Computed values

CoMn2S3 in No. 122 / r2SCAN+rVV10 / V/N 19.8 Å^3/atom
CaBeB4O8 in No. 4 / r2SCAN / V/N 8.3 Å^3/atom
CrRh4 in No. 166 / r2SCAN / V/N 13.6 Å^3/atom
La7B in No. 162 / r2SCAN / V/N 34.2 Å^3/atom
Ba3Ru2P4 in No. 39 / r2SCAN / V/N 26.2 Å^3/atom
CuMgOF2 in No. 1 / r2SCAN / V/N 11.2 Å^3/atom
La3MnFe2C6 in Amm2 / r2SCAN / V/N 14.4 Å^3/atom
ScNiSb in F-43m / r2SCAN / V/N 20.8 Å^3/atom